First-principles data

sillenite-type Bi₁₂GeO₂₀, Al on the Ge site / r²SCAN with HSE06 band edges / unpaired electron count at charge +1: 0.00 / unpaired electron count at charge 0: 1 / unpaired electron count at charge -1: 0.00